First-principles data

Ge(100)-(2×1) surface with every surface dimer terminated by one Br per atom, etch step (*Ge)2(*GeBr)GeBr + Br(g) → Ge-Br-Ge, with the radical bridging the two atoms whose bond has parted (Br• breaking the Ge-Ge dimer bond), 1.28 nm² cell by HSE06-D3(BJ)//r²SCAN+rVV10 with a ωB97M-V cluster correction (remark: r2SCAN+rVV10 missed its lab check on barriers; a barrierless path may exist; semilocal DFT tends to lower or remove radicals' barriers; the saddle may be that of another motion) → barrier height measured from the initial state of the reaction path 0.16 eV, barrier height for the reverse reaction 0.75 eV, overall energy barrier (largest energy rise from any state to any later state) 0.16 eV
β-Si3N4(0001) slab capped with 6.0 NH2/nm² and 6.0 NH/nm², etch step (*N)2(*NH)Sn(NH2) + HF(g) → (*N)2(*NH)SnF + NH3(g) (HF replacing NH2; Sn in place of the reacting Si atom), 1.50 nm² cell by RPBE//r²SCAN+rVV10 (remark: r2SCAN+rVV10 missed its lab check on barriers) → E_act (adsorbed reactants → TS) 0.34 eV, transition-state energy minus the sum of the isolated reactant energies -0.23 eV, ΔE‡_rev (adsorbed products → TS) 0.35 eV
trimethylsilylated α-cristobalite SiO2(101) with 2.4 OSiMe3 and 2.4 OH per nm², etch step (*O)Si(CH3)3 + HF(g) + HF(g) → (*O)SiF(CH3)2 + CH4(g) + HF(g) (HF replacing CH3, with a second HF as the proton's relay), 1.63 nm² cell by ωB97M-V//r²SCAN+rVV10 (remark: r2SCAN+rVV10 missed its lab check on barriers; a higher saddle may lie on the way) → E(TS) − E(adsorbed state) 2.02 eV, relative energy of the transition state, with the separated reactants as zero 0.71 eV, barrier for the reverse step, starting from the adsorbed products 2.88 eV, maximum energy climb along the path through desorption, from any state to a later one 2.02 eV
Pd(111) with 3.8 Br per nm² on its terrace, etch step *PdBr + *Br → PdBr2(g) (the Pd is an adatom, and takes Br from the terrace), 1.05 nm² cell by RPBE//r²SCAN+rVV10 (remark: not checked against measurements; its electronic state is in doubt; the saddle may be that of another motion) → activation energy barrier 0.01 eV, barrier for the reverse step, starting from the adsorbed products 0.35 eV
Si0.5Ge0.5(100)-(2×1), with one Cl on each dimer atom, etch step (*Ge)2GeCl2 + HCl(g) → (*Ge)GeCl3 + *GeH (HCl breaking the Ge-Ge back bond; once the site has reacted with 1 HCl), at the Ge that starts bonded to Cl at 2.17, Cl at 2.18, Ge at 2.45 and Ge at 2.46 Å, whose 2.46 Å bond breaks, 1.22 nm² cell by HSE06-D3(BJ)//r²SCAN+rVV10 (remark: r2SCAN+rVV10 missed its lab check on barriers; includes the strain of a crowded layer; one random arrangement of the alloy) → E_act (adsorbed reactants → TS) 1.77 eV, transition-state energy minus the sum of the isolated reactant energies 1.57 eV, backward barrier 1.66 eV, overall activation energy (maximum energy increase from any state to any subsequent state) 1.77 eV
otherwise H-covered GaN(0001), reaction N2H4(g) + C2H5* → N2H3* + C2H6(g) (exchange with a surface group; the molecule's H atom bonds to the surface group's C atom, and the rest of the molecule stays on the surface) at a surface Ga atom, H on three top atoms in four, a neighbouring Ga bears H, 1.05 nm² cell by r²SCAN+rVV10 (remark: not checked against measurements; the barrier may be largely the molecule's release from another site) → barrier height referenced to the adsorbed state 1.50 eV, ΔE‡ measured from the infinitely separated reactants -0.46 eV, ΔE‡_rev (adsorbed products) 0.28 eV
otherwise H-covered 3C-SiC(001)-2×1, reaction Br* + H* → HBr(g) (recombinative desorption) at the two atoms of one dimer (Si-Br and Si-H), 1.52 nm² cell by r²SCAN+rVV10 (remark: this method missed its lab check on barriers; no saddle was found) → barrier height 3.98 eV
clean (-111)-oriented slab of monoclinic ZrO2, etch step *ZrBr + HBr(g) → *ZrBr-Br + H (on 1 O), where Br is shared with Zr (HBr splitting its H-Br bond; once the site has reacted with 1 HBr), 1.33 nm² cell by rev-vdW-DF2//r²SCAN+rVV10 (remark: not checked against measurements; a barrierless path may exist; a higher saddle may lie on the way; the saddle covers only a later part of the step) → Ea (relative to an intermediate) 0.34 eV, relative energy of the transition state, with the separated reactants as zero -0.37 eV
amorphous GeS2, reaction S-S + NH3 → S-NH2 + H-S of one molecule with one S-S bond, at one 2.06 Å bond picked as typical, with the attacked S bonded to 1 S and 1 Ge, and the leaving S to 1 S and 1 Ge at an angle of 94° to the bond by rev-vdW-DF2 on r²SCAN+rVV10 geometries (remark: barely checked against measurements; a learned potential made the glass; other bonds change too; probably about 0.2 eV too low, to judge by coupled cluster on molecules; the highest of 2 saddles; includes the molecule's move from another atom, where it may react more easily) → energy barrier relative to the most stable pre-reaction complex at the bond 2.06 eV
otherwise clean GaSb(110), reaction CH3* → CH2* + H* (decomposition of an adsorbed fragment; the group's H moves to a surface Ga atom that is two bonds from its site, and its C atom bonds to a surface Sb atom that is bonded to its site) at two bonded surface atoms (Ga-CH3 and Sb-H), 1.58 nm² cell by r²SCAN+rVV10 (remark: this method missed its lab check on barriers; a structure isn't fully relaxed) → barrier height 3.20 eV, reverse activation barrier Ea(rev) 1.98 eV
(100) crystal plane of beta-phase ZrF4, as a surface, ligand transfer F* + AlCl(CH3)2 → CH3* + AlFCl(CH3), which hands CH3 to a top Zr atom (originally bonded to 6 F; already with 2 CH3 in place of as many F), 1.54 nm² cell by RPBE//r²SCAN+rVV10 (remark: r2SCAN+rVV10 missed its lab check on barriers; a higher saddle may lie on the way; a lower path may exist; the barrier may be largely the molecule's release from another site; the saddle may be that of another motion) → E(TS) − E(adsorbed state) 1.73 eV, relative energy of the transition state, with the separated reactants as zero 1.66 eV
Si(110) whose top-layer Si atoms each carry one H, etch step (*Si)(*SiH)2SiI + I(g) → (*SiH)2SiI2 + *Si• (I• breaking the Si-Si back bond), 1.25 nm² cell by HSE06-D3(BJ)//r²SCAN+rVV10 (remark: this method missed its lab check on barriers; semilocal DFT tends to lower or remove radicals' barriers) → E(TS) − E(adsorbed state) 0.77 eV, barrier height for the reverse reaction 0.64 eV
bare InP(110) surface, etch step CH3Cl(g) → CH3 (on 1 P) + Cl (on 1 In) (CH3Cl breaking its C-Cl bond), 1.47 nm² cell by rev-vdW-DF2//r²SCAN+rVV10 (remark: not checked against measurements) → E(TS) − E(adsorbed state) 0.54 eV, relative energy of the transition state, with the separated reactants as zero 0.05 eV, barrier height for the reverse reaction 1.69 eV
clean Ge(001)-2×1, reaction AsH2C(CH3)3(g) → AsHC(CH3)3* + H* (dissociative adsorption; AsHC(CH3)3 goes to the Ge atom and H to the Sn atom) at the two atoms of one dimer (bare Ge and bare Sn), 2.56 nm² cell by HSE06-D3(BJ)//r²SCAN+rVV10 (remark: r2SCAN+rVV10 missed its lab check on barriers) → barrier height referenced to the adsorbed state 1.07 eV, ΔE‡ measured from the infinitely separated reactants -0.50 eV, reverse activation barrier Ea(rev) 1.12 eV
bare TaC(100), etch step HF(g) → F (on 1 Ta) + H (on 1 C) (HF breaking its H-F bond), 1.29 nm² cell by RPBE//r²SCAN+rVV10 (remark: not checked against measurements) → E(TS) − E(adsorbed state) 0.09 eV, relative energy of the transition state, with the separated reactants as zero -0.02 eV, barrier height for the reverse reaction 0.83 eV
bare (10-10)-oriented wurtzite ZnO substrate, reaction InMe2* → InMe* + Me* (further dissociation; following InMe3 → InMe2* + Me*; the grafted In is bonded to two O of the surface), 1.34 nm² cell by rev-vdW-DF2//r²SCAN+rVV10 (remark: not checked against measurements) → barrier height 0.58 eV